compound  symmetry  case  theory  theoretical band gap [eV]  experiment
CuRhAl3  P3m1  -  HSE06 hybrid DFT  0.00  -
orthorhombic YMn₂PN  #63  (100) slab, 7.1 Å film  HSE06 hybrid DFT  0.00  -
rhombohedral ZnIn₂S₄  #160  -  HSE06+D3(BJ)  1.11  ZnIn2S4 (phase not stated): band gap 2.6 eV (single crystal, photoelectric measurements)
tetragonal CoNi₄Cu  #123  (101) slab, 7.2 Å film  HSE06 hybrid DFT  0.00  -
rhombohedral Fe₆Co  #166  (0001) slab, 11.3 Å film  HISS  0.00  -
Ti4Fe  I4/m  -  r2SCAN+rVV10  0.00  -
Sc5Ir4In  P4/mmm  -  HSE06 hybrid DFT  0.00  -
monoclinic ordered ZrTe₀.₇₅Se₀.₂₅  #6  -  HSE06 hybrid DFT  0.00  -
hexagonal Mn₄AuC₂As  #187  -  HSE12s  0.00  -
orthorhombic ordered InAs₀.₂Sb₀.₈  #44  (100) slab, 9.1 Å film  HSE06 hybrid DFT  1.33  -
monoclinic Ag₂In₂GeO₆  #12  -  Hartree-Fock  9.88  -
orthorhombic Nb₈Sn₃AuC₄  #44  -  r2SCAN meta-GGA  0.00  -
tetragonal BaSr₃Sb₂O  #107  (100) slab, 9.9 Å film  HISS  0.73  -
Ti4Nb3  I4/mmm  (110) surface, 6.9 Å film  HISS  0.00  -
orthorhombic Sn₂ZnO₃  #59  -  optB86b-vdW  0.96  -
Zr2PdH2  I4/mmm  (100) surface, 6.3 Å film  HSE12s+SOC  0.00  -